Relaxed structures from a DFT study of these cases:
- an N vacancy with added Cl near the interface of Si3N4 on the polar faces of Al0.25Ga0.75N
- an N vacancy near the interface of Si3N4 on the polar faces of Al0.25Ga0.75N

They can include metastable forms and reference structures, such as a clean host or a free molecule. Learned potentials proposed many of the starting structures, and made any amorphous part.

A periodic cell (Al20ClGa55H21N145Si50, charge +2), relaxed in r2SCAN:
292
Lattice="11.4786 0 0 -0.4415 11.4701 0 -0.3003 -0.2072 23.7841" pbc="T T T"
H 7.271 10.319 0.025
N 10.192 1.199 0.476
N 0.037 6.632 0.547
N 9.171 4.408 0.686
N 6.986 1.983 0.779
N 3.829 2.717 0.838
N 0.744 3.522 0.845
N 6.085 5.029 0.769
N 2.123 8.9 0.84
N 10.56 9.681 0.821
N 4.3 11.083 0.781
N 1.633 0.418 0.947
N 3.098 5.808 0.949
N 8.302 7.372 0.924
N 5.243 8.045 0.909
N 7.465 10.424 1.01
Ga 8.736 2.499 1.24
Ga 10.137 7.86 1.333
Al 9.248 10.968 1.312
Ga 6.533 0.282 1.42
Ga 3.356 0.896 1.437
Al 0.401 1.679 1.353
Ga 5.685 3.19 1.396
Ga 10.948 4.874 1.404
Ga 7.831 5.574 1.446
Al 4.761 6.273 1.446
Ga 1.79 7.052 1.372
Al 0.837 10.189 1.409
Ga 2.576 4.1 1.454
Ga 6.984 8.633 1.542
Ga 3.901 9.332 1.491
N 9.228 10.941 3.233
N 0.357 1.76 3.269
N 8.789 2.52 3.25
N 10.965 4.851 3.317
N 10.103 7.847 3.297
N 0.86 10.08 3.324
N 6.527 0.212 3.369
N 3.492 0.959 3.383
N 5.663 3.326 3.356
N 2.577 4.059 3.403
N 7.826 5.553 3.372
N 4.826 6.333 3.37
N 1.735 7.116 3.374
N 3.899 9.325 3.418
N 6.95 8.616 3.454
Ga 1.685 0.452 3.902
Ga 10.097 1.249 3.929
Ga 6.997 2.019 3.921
Ga 9.202 4.29 3.942
Al 3.045 5.832 3.911
Ga 10.547 9.654 3.923
Ga 3.905 2.758 3.978
Ga 0.807 3.521 3.955
Al 6.087 5.061 3.966
Ga -0.032 6.615 3.986
Ga 8.333 7.347 3.972
Al 5.216 8.082 4.005
Al 2.14 8.861 3.984
Ga 7.454 10.44 3.955
Ga 4.345 11.148 4.024
N 3.006 5.848 5.844
N 1.7 0.472 5.881
N 10.1 1.24 5.887
N 6.992 1.966 5.9
N 3.902 2.758 5.926
N 0.781 3.55 5.916
N 9.256 4.306 5.9
N 6.11 5.048 5.858
N 8.341 7.367 5.924
N 5.193 8.135 5.891
N 2.172 8.859 5.891
N 10.539 9.658 5.888
N 7.421 10.464 5.913
N -0.027 6.567 5.953
N 4.373 11.137 5.982
Al 6.549 0.224 6.517
Ga 3.459 0.973 6.545
Ga 0.39 1.744 6.537
Ga 8.762 2.507 6.498
Ga 5.674 3.264 6.522
Ga 2.576 4.056 6.504
Al 10.987 4.802 6.503
Ga 7.876 5.558 6.479
Ga 4.779 6.325 6.502
Al 1.735 7.103 6.469
Ga 10.118 7.881 6.521
Ga 6.974 8.656 6.48
Al 3.899 9.376 6.51
Ga 0.847 10.158 6.514
Ga 9.206 10.933 6.511
N 6.543 0.228 8.431
N 11.002 4.788 8.411
N 7.832 5.555 8.431
N 1.75 7.104 8.369
N 6.942 8.641 8.439
N 3.929 9.341 8.409
N 3.434 1.014 8.518
N 0.425 1.706 8.521
N 8.761 2.517 8.452
N 5.64 3.291 8.491
N 2.621 4.013 8.476
N 4.839 6.322 8.473
N 10.116 7.919 8.511
N 0.873 10.21 8.498
N 9.204 10.943 8.471
Ga 9.209 4.316 9.008
Al 6.109 5.035 9.036
Ga 0.002 6.584 8.963
Ga 8.284 7.364 8.956
Al 5.22 8.098 9.012
Ga 4.317 11.149 9.047
Al 1.736 0.471 9.147
Ga 10.094 1.258 9.087
Ga 6.987 2.007 9.083
Al 3.909 2.764 9.088
Ga 0.859 3.514 9.109
Ga 3.04 5.813 9.069
Ga 2.165 8.87 9.085
Ga 10.58 9.761 9.095
Ga 7.427 10.422 9.062
N 6.143 5.012 10.946
N 0.017 6.639 10.93
N 8.333 7.391 10.907
N 5.213 8.094 10.912
N 10.079 1.314 11.042
N 3.914 2.774 10.996
N 9.216 4.33 10.952
N 2.98 5.84 11.026
N 7.433 10.414 11.041
N 4.271 11.063 10.996
N 1.702 0.468 11.085
N 7.053 1.99 11.069
N 0.831 3.501 11.124
N 2.184 8.814 11.072
N 10.572 9.791 11.136
Ga 10.125 7.928 11.181
Ga 10.993 4.862 11.491
Ga 7.876 5.617 11.527
Ga 4.792 6.278 11.548
Ga 6.97 8.612 11.542
Ga 6.468 0.179 11.59
Al 0.363 1.714 11.645
Al 8.796 2.589 11.572
Ga 5.678 3.234 11.627
Al 1.712 7.077 11.647
Al 3.934 9.289 11.58
Ga 3.493 0.983 11.698
Ga 9.125 11.055 11.715
Ga 2.617 4.056 11.771
Ga 0.963 10.143 11.828
H 0.234 1.507 13.222
H 3.76 1.138 13.289
N 6.083 -0.005 13.421
N 8.969 2.971 13.385
N 6.896 8.28 13.447
N 10.844 5.227 13.455
N 8.159 5.802 13.462
N 4.987 6.118 13.458
N 1.515 7.12 13.561
Cl 10.116 8.255 13.575
N 4.042 8.744 13.554
N 5.561 3.153 13.718
N 2.933 4.274 13.654
N 9.012 0.014 13.796
N 1.517 9.811 13.814
H -0.012 4.474 13.873
Si 9.19 4.569 13.947
H 4.289 9.682 13.921
H 6.53 3.389 13.959
Si 8.118 7.337 14.118
Si 5.396 7.638 14.056
Si 4.534 4.653 14.211
H 0.428 2.625 14.293
Si 0.095 6.616 14.276
Si 2.417 8.398 14.337
Si 5.564 1.338 14.433
H 9.317 11.012 14.358
Si 6.946 11.207 14.492
Si 8.828 1.734 14.562
N 0.526 3.396 14.972
N 7.242 1.408 15.123
Si 2.166 3.87 15.117
Si 0.874 10.607 15.12
N 1.499 0.806 15.382
N 10.647 10.637 15.542
N 9.221 4.343 15.606
N 3.359 2.724 15.702
N 8.426 7.815 15.741
N 4.64 0.452 15.767
N 10.078 1.832 15.774
N 5.664 7.668 15.758
N 6.587 10.187 15.791
N 4.69 4.832 15.939
N -0.368 6.751 15.911
Si 10.612 3.44 16.044
N 2.797 8.051 16.01
Si -0.127 0.795 16.159
Si 3.004 1.167 16.152
H 9.052 5.109 16.246
N 1.924 5.244 16.232
Si 6.997 8.609 16.332
Si 4.522 3.339 16.843
Si 9.795 7.559 16.791
Si 4.352 7.928 16.774
N 1.267 10.012 16.752
Si 5.255 10.873 16.794
H 6.417 2.075 16.938
Si 3.428 5.391 17.051
Si 0.503 5.69 17.084
Si -0.381 10.189 17.168
N 4.232 9.577 17.393
N 11.072 4.171 17.491
Si 2.495 9.172 17.478
N 5.677 2.362 17.584
H 6.811 6.033 17.692
N 2.57 1.348 17.792
N 10.282 8.898 17.793
N -0.165 0.302 17.872
N 6.837 0.122 18.039
N 3.461 4 18.043
N 9.395 6.401 17.954
N 4.034 6.695 17.957
N 7.069 8.765 18.025
H 2.027 0.609 18.211
N 0.598 6.727 18.468
H 8.708 2.121 18.559
Si 7.913 5.973 18.667
Si 2.657 2.725 18.802
Si 7.353 10.363 18.756
Si 10.045 3.859 18.944
Si 5.889 1.277 19.025
N 9.626 2.184 18.993
N 8.346 4.411 19.209
N 2.09 8.842 19.198
Si 10.348 0.669 19.302
Si 10.559 6.49 19.259
N 8.966 10.655 19.365
Si 10.093 9.283 19.514
Si 6.488 8.118 19.598
Si 4.265 6.266 19.691
N 4.961 -0.075 19.813
N 1.291 3.02 19.835
Si 1.601 7.261 19.825
N 10.922 4.956 19.948
N 3.818 2.29 19.963
N 5.415 4.893 20.012
N 2.558 5.851 20.142
N 7.489 6.853 20.108
N 4.878 7.914 20.131
N 6.392 2.467 20.241
N 9.885 7.757 20.178
N 6.625 9.748 20.186
Si 7.102 4.03 20.312
N 2.127 0.315 20.366
Si 1.705 10.061 20.449
Si 1.123 4.642 20.493
N -0.042 9.881 20.454
Si 4.885 3.365 20.618
Si 3.761 0.735 20.657
Si 4.766 9.733 20.671
Si 1.114 1.587 20.924
N 10.976 0.923 21.009
H -0.405 10.693 20.974
Si 8.684 7.364 21.341
N 0.693 7.364 21.423
H 0.153 8.228 21.383
N 3.123 9.874 21.538
Si 7.247 10.092 21.787
N 8.355 0.28 22.017
N 7.339 4.319 22.042
N 0.768 4.826 22.198
N 9.541 6.024 22.223
N 8.196 8.742 22.18
H 7.549 0.828 22.344
N 4.061 0.942 22.332
N 4.494 3.648 22.268
N 5.516 10.143 22.27
Si 9.794 1.252 22.388
N 1.657 2.292 22.403
N 10.099 3.032 22.38
H 5.46 6.138 22.39
Si -0.17 6.238 22.519
Si 8.95 4.399 22.698
Si 5.753 4.751 22.803
Si 4.038 10.83 22.82
Si 3.413 2.412 22.905
Si 0.359 3.345 22.908
H 1.899 8.673 23.602
H 10.209 9.449 23.58
H 7.943 7.324 23.697
H 4.974 7.898 23.672

A periodic cell (Al20ClGa55H21N145Si50, charge +1, net moment 1 μB), relaxed in r2SCAN:
292
Lattice="11.4786 0 0 -0.4415 11.4701 0 -0.3003 -0.2072 23.7841" pbc="T T T"
H 7.269 10.316 0.017
N 10.195 1.199 0.47
N 0.039 6.632 0.543
N 9.173 4.409 0.682
N 6.988 1.982 0.772
N 3.83 2.715 0.836
N 0.746 3.522 0.841
N 6.089 5.028 0.769
N 2.126 8.897 0.832
N 10.562 9.68 0.813
N 4.301 11.08 0.777
N 1.635 0.416 0.936
N 3.101 5.806 0.938
N 8.303 7.37 0.918
N 5.244 8.042 0.903
N 7.466 10.423 1.001
Ga 8.736 2.5 1.24
Al 0.405 1.678 1.349
Ga 10.138 7.859 1.33
Al 9.249 10.966 1.306
Ga 6.536 0.281 1.417
Ga 3.357 0.894 1.434
Ga 5.688 3.188 1.395
Ga 10.949 4.873 1.402
Ga 7.834 5.573 1.446
Al 4.762 6.27 1.445
Ga 1.793 7.049 1.369
Al 0.84 10.187 1.403
Ga 2.578 4.099 1.454
Ga 6.985 8.632 1.537
Ga 3.902 9.329 1.488
N 8.79 2.518 3.244
N 9.229 10.939 3.223
N 0.359 1.757 3.261
N 10.966 4.848 3.311
N 10.104 7.844 3.289
N 0.863 10.077 3.315
N 6.529 0.21 3.362
N 3.494 0.956 3.376
N 5.665 3.322 3.351
N 2.578 4.057 3.399
N 7.827 5.55 3.368
N 4.827 6.33 3.366
N 1.738 7.112 3.365
N 6.95 8.613 3.445
N 3.901 9.321 3.412
Ga 1.687 0.449 3.903
Ga 10.098 1.245 3.926
Ga 6.999 2.015 3.925
Ga 9.203 4.287 3.945
Al 3.046 5.829 3.915
Ga 10.549 9.652 3.919
Ga 3.907 2.755 3.978
Ga 0.808 3.518 3.956
Al 6.089 5.057 3.967
Ga -0.03 6.611 3.984
Ga 8.334 7.345 3.971
Al 5.218 8.078 4.005
Al 2.142 8.856 3.982
Ga 7.455 10.437 3.954
Ga 4.347 11.145 4.023
N 3.007 5.844 5.842
N 1.701 0.468 5.873
N 10.1 1.235 5.876
N 6.992 1.96 5.896
N 3.905 2.753 5.92
N 0.781 3.546 5.911
N 9.257 4.302 5.897
N 6.112 5.044 5.853
N -0.025 6.561 5.94
N 8.34 7.364 5.914
N 5.196 8.13 5.886
N 2.174 8.851 5.883
N 10.54 9.656 5.874
N 7.422 10.46 5.905
N 4.375 11.131 5.976
Al 6.551 0.217 6.523
Ga 3.462 0.967 6.547
Ga 0.388 1.738 6.538
Ga 8.765 2.499 6.503
Ga 5.676 3.26 6.527
Ga 2.578 4.05 6.507
Al 10.989 4.801 6.507
Ga 7.877 5.556 6.484
Ga 4.781 6.32 6.507
Al 1.732 7.096 6.474
Ga 10.12 7.877 6.518
Ga 6.977 8.653 6.488
Al 3.901 9.369 6.51
Ga 0.848 10.152 6.512
Ga 9.207 10.928 6.514
N 6.545 0.219 8.429
N 8.763 2.506 8.448
N 11.003 4.79 8.409
N 7.835 5.554 8.427
N 1.742 7.093 8.371
N 6.944 8.637 8.438
N 3.931 9.333 8.403
N 3.437 1.008 8.511
N 0.421 1.699 8.509
N 5.643 3.287 8.49
N 2.625 4.004 8.469
N 4.839 6.315 8.471
N 10.118 7.915 8.481
N 0.878 10.202 8.478
N 9.203 10.935 8.461
Ga 9.21 4.307 9.01
Al 6.116 5.032 9.044
Ga -0.014 6.592 8.988
Ga 8.3 7.367 8.965
Al 5.223 8.092 9.017
Al 1.733 0.463 9.134
Ga 10.092 1.241 9.106
Ga 6.989 1.997 9.09
Al 3.912 2.757 9.093
Ga 0.859 3.508 9.106
Ga 3.037 5.806 9.075
Ga 2.165 8.86 9.083
Ga 10.581 9.751 9.1
Ga 7.434 10.418 9.086
Ga 4.32 11.14 9.056
N 9.213 4.316 10.941
N 8.339 7.398 10.897
N 5.205 8.081 10.909
N 10.078 1.307 11.048
N 3.917 2.765 10.996
N 6.153 5.007 10.952
N 2.979 5.826 11.024
N 0 6.64 10.955
N 4.267 11.052 10.998
N 1.696 0.461 11.057
N 7.048 1.982 11.066
N 0.838 3.49 11.103
N 2.187 8.798 11.063
N 10.589 9.805 11.081
N 7.429 10.411 11.052
Ga 10.122 7.949 11.289
Ga 10.99 4.842 11.494
Ga 7.896 5.624 11.528
Ga 6.465 0.173 11.613
Al 0.363 1.706 11.63
Al 8.793 2.577 11.585
Ga 5.68 3.224 11.63
Ga 4.793 6.265 11.551
Ga 6.963 8.609 11.552
Al 3.929 9.276 11.586
Ga 3.476 0.969 11.703
Al 1.711 7.062 11.667
Ga 2.614 4.042 11.775
Ga 0.95 10.129 11.778
Ga 9.1 11.07 11.835
H 0.272 1.53 13.217
H 3.61 1.098 13.278
N 6.045 0.007 13.441
N 8.941 2.977 13.388
N 10.895 5.092 13.442
N 8.261 5.86 13.435
N 6.832 8.248 13.443
N 4.98 6.082 13.461
Cl 9.681 8.782 13.461
N 1.554 7.054 13.563
N 4.019 8.715 13.56
N 8.966 0.084 13.735
N 5.562 3.137 13.732
N 2.926 4.238 13.666
H 0.041 4.36 13.817
N 1.496 9.774 13.799
Si 9.222 4.568 13.934
H 4.272 9.649 13.933
H 6.535 3.384 13.955
Si 8.159 7.41 14.071
Si 5.372 7.605 14.06
Si 4.527 4.626 14.217
Si -0.008 6.659 14.165
H 0.452 2.599 14.345
Si 2.394 8.343 14.324
Si 5.627 1.345 14.475
Si 8.841 1.682 14.514
Si 6.98 11.211 14.451
H 9.805 10.658 14.986
N 0.558 3.323 15.071
Si 2.172 3.87 15.143
Si 0.92 10.599 15.096
N 7.255 1.404 15.166
N 1.537 0.782 15.403
N 9.213 4.356 15.601
N 10.664 10.695 15.551
N 3.375 2.729 15.726
N 8.417 7.799 15.741
N 4.658 0.462 15.786
N 10.076 1.83 15.781
N 5.646 7.66 15.765
N 6.596 10.183 15.772
N 4.697 4.833 15.948
N -0.365 6.739 15.894
N 2.78 8.055 16.023
Si 10.589 3.448 16.052
Si -0.061 0.897 16.188
Si 3.047 1.17 16.165
H 9.072 5.146 16.215
N 1.938 5.234 16.262
Si 6.992 8.599 16.313
N 1.229 10.003 16.734
Si 9.802 7.537 16.755
Si 4.343 7.934 16.777
Si 5.274 10.866 16.776
H 6.429 2.07 16.933
Si 4.543 3.347 16.857
Si 3.438 5.39 17.062
Si 0.5 5.708 17.058
Si -0.388 10.208 17.208
N 4.219 9.59 17.387
N 11.057 4.184 17.498
Si 2.481 9.174 17.455
N 5.701 2.369 17.592
H 6.804 6.036 17.695
N 2.581 1.354 17.799
N 10.253 8.912 17.772
N -0.149 0.326 17.877
N 6.845 0.119 18.036
N 9.392 6.414 17.956
N 4.037 6.699 17.965
N 7.057 8.766 18.016
N 3.488 4.005 18.065
H 2.08 0.602 18.245
H 8.741 2.123 18.485
N 0.594 6.738 18.465
Si 7.912 5.981 18.661
Si 7.354 10.359 18.744
Si 2.665 2.736 18.807
Si 10.043 3.872 18.939
Si 5.909 1.276 19.019
N 9.62 2.192 18.995
N 8.344 4.42 19.21
Si 10.558 6.495 19.249
N 2.085 8.852 19.185
Si 10.342 0.684 19.308
N 8.969 10.665 19.355
Si 10.085 9.284 19.505
Si 6.487 8.122 19.588
Si 4.264 6.272 19.691
N 4.968 -0.065 19.813
N 1.288 3.027 19.83
Si 1.596 7.269 19.813
N 3.803 2.299 19.987
N 5.417 4.9 20.023
N 10.918 4.965 19.952
N 2.555 5.86 20.143
N 7.489 6.86 20.107
N 4.879 7.922 20.133
N 6.39 2.471 20.244
N 9.888 7.762 20.175
N 6.631 9.752 20.181
Si 7.101 4.036 20.31
N 2.13 0.318 20.366
N -0.044 9.89 20.431
Si 1.706 10.064 20.44
Si 1.119 4.651 20.487
Si 4.885 3.368 20.622
Si 3.766 0.738 20.659
Si 4.769 9.738 20.664
Si 1.119 1.596 20.918
N 10.979 0.931 21.005
H -0.406 10.702 20.951
Si 8.684 7.37 21.335
N 0.695 7.374 21.424
H 0.148 8.234 21.383
N 3.125 9.878 21.531
Si 7.25 10.096 21.781
N 8.357 0.285 22.011
N 7.342 4.322 22.042
N 0.769 4.832 22.195
N 9.54 6.031 22.222
N 8.202 8.75 22.176
H 7.551 0.836 22.329
N 4.062 0.941 22.335
N 4.499 3.65 22.274
N 5.518 10.146 22.264
Si 9.795 1.257 22.388
N 1.66 2.297 22.399
N 10.101 3.036 22.378
H 5.468 6.142 22.395
Si -0.169 6.243 22.515
Si 8.952 4.404 22.695
Si 5.758 4.753 22.803
Si 4.04 10.828 22.817
Si 3.416 2.414 22.903
Si 0.363 3.35 22.904
H 1.902 8.668 23.595
H 10.208 9.448 23.573
H 7.945 7.318 23.691
H 4.973 7.893 23.666

A periodic cell (Al20ClGa55H21N145Si50), relaxed in r2SCAN:
292
Lattice="11.4786 0 0 -0.4415 11.4701 0 -0.3003 -0.2072 23.7841" pbc="T T T"
H 7.306 10.295 0.013
N 10.2 1.2 0.468
N 0.043 6.634 0.53
N 9.174 4.41 0.674
N 6.996 1.975 0.77
N 3.834 2.713 0.835
N 0.75 3.524 0.834
N 6.095 5.023 0.769
N 2.135 8.894 0.829
N 10.57 9.678 0.811
N 4.305 11.078 0.775
N 1.643 0.412 0.928
N 3.11 5.802 0.933
N 8.31 7.368 0.914
N 5.253 8.038 0.904
N 7.478 10.416 1
Ga 8.743 2.497 1.243
Al 0.413 1.675 1.345
Ga 10.146 7.856 1.329
Al 9.258 10.963 1.312
Ga 6.546 0.271 1.415
Ga 3.363 0.89 1.437
Ga 5.695 3.181 1.395
Ga 10.952 4.872 1.396
Ga 7.839 5.57 1.447
Al 4.771 6.265 1.448
Ga 1.799 7.044 1.364
Al 0.849 10.183 1.403
Ga 2.584 4.097 1.454
Ga 6.995 8.627 1.542
Ga 3.911 9.324 1.491
N 8.804 2.503 3.245
N 9.242 10.925 3.225
N 0.372 1.741 3.259
N 10.976 4.835 3.305
N 10.117 7.832 3.284
N 0.877 10.064 3.311
N 6.545 0.193 3.362
N 3.506 0.942 3.377
N 5.679 3.309 3.351
N 2.592 4.045 3.396
N 7.84 5.537 3.365
N 4.842 6.317 3.367
N 1.752 7.1 3.359
N 6.965 8.602 3.447
N 3.916 9.307 3.413
Ga 1.699 0.431 3.915
Ga 10.113 1.227 3.938
Ga 7.013 1.998 3.931
Al 3.06 5.816 3.917
Ga 10.564 9.638 3.926
Ga 3.92 2.74 3.982
Ga 0.82 3.503 3.954
Ga 9.214 4.274 3.95
Al 6.106 5.043 3.974
Ga -0.016 6.598 3.983
Ga 8.349 7.331 3.978
Al 5.236 8.066 4.014
Al 2.155 8.844 3.987
Ga 7.473 10.421 3.972
Ga 4.363 11.131 4.029
N 3.029 5.821 5.836
N 1.718 0.438 5.882
N 10.117 1.202 5.887
N 7.011 1.935 5.899
N 3.925 2.729 5.92
N 0.8 3.519 5.904
N 9.272 4.279 5.897
N 6.138 5.023 5.858
N -0.003 6.536 5.929
N 8.362 7.342 5.911
N 5.222 8.111 5.893
N 2.191 8.834 5.884
N 10.559 9.631 5.873
N 7.447 10.434 5.923
N 4.396 11.11 5.978
Al 6.574 0.191 6.536
Ga 0.405 1.712 6.547
Ga 8.786 2.474 6.513
Ga 5.697 3.239 6.534
Ga 2.596 4.027 6.507
Al 11.008 4.776 6.505
Ga 7.902 5.545 6.508
Ga 4.804 6.299 6.512
Al 1.753 7.074 6.474
Ga 10.142 7.852 6.53
Ga 7.009 8.622 6.52
Al 3.921 9.346 6.518
Ga 0.854 10.121 6.544
Ga 3.479 0.942 6.556
Ga 9.237 10.891 6.554
N 6.57 0.189 8.438
N 11.026 4.748 8.393
N 7.87 5.543 8.449
N 1.776 7.065 8.355
N 3.959 9.305 8.405
N 3.454 0.974 8.516
N 0.443 1.663 8.51
N 8.787 2.468 8.452
N 5.668 3.263 8.493
N 2.647 3.973 8.463
N 4.869 6.287 8.467
N 10.156 7.873 8.464
N 6.99 8.596 8.469
N 0.875 10.158 8.508
N 9.245 10.876 8.505
Ga 9.238 4.276 9.014
Ga 0.012 6.559 8.995
Al 5.256 8.063 9.024
Al 1.745 0.419 9.148
Ga 10.117 1.197 9.122
Ga 7.013 1.969 9.101
Al 3.933 2.727 9.095
Ga 0.878 3.475 9.103
Al 6.149 5.01 9.052
Ga 3.062 5.778 9.066
Ga 8.383 7.353 9.057
Ga 2.186 8.827 9.09
Ga 7.461 10.387 9.114
Ga 4.343 11.11 9.067
Ga 10.592 9.643 9.22
N 9.237 4.279 10.937
N 0.101 6.535 10.894
N 5.232 8.055 10.908
N 3.94 2.73 10.994
N 6.188 4.982 10.956
N 3.036 5.781 11.007
N 8.447 7.389 10.985
N 4.287 11.024 11.005
N 1.709 0.414 11.065
N 10.099 1.27 11.06
N 7.065 1.957 11.071
N 0.868 3.431 11.093
N 2.212 8.767 11.058
N 7.443 10.389 11.074
N 10.6 9.681 11.206
Ga 11.028 4.792 11.475
Ga 7.934 5.615 11.528
Ga 4.83 6.239 11.546
Ga 6.483 0.151 11.628
Al 0.385 1.663 11.636
Al 8.812 2.548 11.598
Ga 5.7 3.205 11.629
Al 1.763 7.011 11.64
Ga 7.004 8.571 11.562
Al 3.945 9.245 11.583
Ga 3.487 0.934 11.703
Ga 2.632 4.01 11.758
Ga 10.285 7.775 11.765
Ga 0.949 10.078 11.807
Ga 9.128 11.024 11.859
H 0.285 1.52 13.226
H 3.603 1.085 13.278
N 8.909 3.014 13.389
N 10.87 5.103 13.41
N 8.235 5.882 13.444
N 6.74 8.218 13.433
N 6.034 0.027 13.452
N 4.944 6.06 13.458
N 1.556 7.036 13.528
N 2.907 4.211 13.65
N 3.969 8.705 13.559
N 8.922 0.197 13.712
N 5.546 3.139 13.734
Cl 9.326 9.107 13.708
H 0.032 4.428 13.844
N 1.45 9.767 13.815
Si 9.211 4.601 13.921
Si -0.128 6.794 13.901
H 4.234 9.631 13.941
H 6.514 3.395 13.965
Si 8.084 7.43 14.077
Si 5.304 7.587 14.057
Si 4.499 4.612 14.213
H 0.419 2.626 14.323
Si 2.342 8.324 14.312
Si 5.607 1.361 14.476
Si 8.803 1.741 14.526
Si 6.973 11.253 14.461
H 9.774 10.713 15.035
N 0.532 3.334 15.065
Si 2.143 3.887 15.126
Si 0.89 10.624 15.096
N 7.222 1.438 15.196
N 1.528 0.806 15.4
N 9.185 4.385 15.588
N 10.644 10.768 15.567
N 3.348 2.752 15.732
N 4.636 0.481 15.785
N 10.046 1.869 15.797
N -0.437 6.832 15.75
N 5.579 7.675 15.76
N 8.307 7.719 15.775
N 6.582 10.195 15.767
N 4.669 4.848 15.946
Si 10.562 3.487 16.038
N 2.728 8.075 16.026
Si -0.07 0.954 16.189
Si 3.032 1.19 16.163
H 9.046 5.186 16.186
N 1.913 5.267 16.225
Si 6.933 8.596 16.308
Si 9.756 7.565 16.701
N 1.194 10.039 16.739
Si 4.289 7.953 16.773
Si 5.251 10.88 16.763
H 6.394 2.089 16.922
Si 4.515 3.369 16.858
Si 0.455 5.801 16.944
Si 3.398 5.407 17.049
Si -0.421 10.252 17.207
Si 2.445 9.203 17.441
N 4.184 9.613 17.378
N 11.039 4.25 17.462
N 5.673 2.389 17.591
H 6.78 6.058 17.688
N 10.198 8.952 17.738
N 2.572 1.367 17.802
N -0.161 0.37 17.885
N 9.38 6.445 17.927
N 6.821 0.136 18.027
N 3.998 6.714 17.959
N 7.013 8.785 18.011
N 3.455 4.027 18.063
H 2.062 0.616 18.241
N 0.569 6.794 18.393
H 8.737 2.167 18.479
Si 7.903 6.01 18.637
Si 7.329 10.376 18.731
Si 2.643 2.752 18.804
Si 10.039 3.917 18.905
Si 5.893 1.294 19.008
N 9.616 2.236 18.989
N 8.333 4.451 19.194
Si 10.55 6.532 19.203
N 2.071 8.874 19.175
Si 10.324 0.718 19.301
N 8.943 10.697 19.345
Si 10.056 9.309 19.477
Si 6.465 8.137 19.579
Si 4.237 6.288 19.675
N 4.954 -0.044 19.812
N 1.261 3.041 19.822
Si 1.57 7.288 19.765
N 10.916 5.009 19.923
N 3.776 2.322 19.996
N 5.394 4.92 20.018
N 2.52 5.876 20.117
N 7.475 6.879 20.093
N 9.871 7.784 20.149
N 4.859 7.934 20.128
N 6.375 2.494 20.23
N 6.614 9.767 20.175
Si 7.09 4.061 20.293
N 2.116 0.331 20.368
N -0.065 9.91 20.403
Si 1.688 10.077 20.432
Si 1.101 4.672 20.467
Si 4.872 3.386 20.616
Si 3.751 0.755 20.657
Si 4.753 9.752 20.657
Si 1.105 1.612 20.912
H -0.427 10.722 20.923
N 10.964 0.946 21.002
Si 8.675 7.386 21.315
N 0.674 7.388 21.392
H 0.121 8.243 21.353
N 3.11 9.888 21.526
Si 7.237 10.109 21.772
N 8.347 0.296 22.016
N 7.337 4.333 22.03
N 0.757 4.843 22.179
N 9.531 6.045 22.209
N 8.193 8.764 22.164
N 4.054 0.948 22.334
N 4.497 3.657 22.274
N 5.506 10.154 22.258
H 7.546 0.837 22.368
Si 9.789 1.266 22.385
N 1.655 2.309 22.393
N 10.098 3.047 22.374
H 5.461 6.146 22.401
Si -0.178 6.256 22.495
Si 8.947 4.415 22.686
Si 5.756 4.756 22.803
Si 4.03 10.834 22.814
Si 3.413 2.42 22.901
Si 0.36 3.363 22.898
H 1.913 8.669 23.592
H 10.216 9.449 23.571
H 7.951 7.309 23.687
H 4.984 7.889 23.668
